Calculated properties

Within LAK on r²SCAN geometries, an In atom (bonded to 6 O; 3.81 Å from the defect) at an O vacancy holding one H (charge +1; as H on metal; the missing O was bonded to 2 In, 1 Ga and 1 Zn; nearest metals Zn at 2.0 Å, In at 2.1 Å, Ga at 2.3 Å, In at 2.5 Å and Zn at 3.2 Å) in amorphous In-Ga-Zn-O (In:Ga:Zn = 3:1:2) (remark: such values missed their lab check, which had only other elements; a learned potential made the glass) is found to have a quadrupole coupling C_Q of ¹¹⁵In of -136 MHz.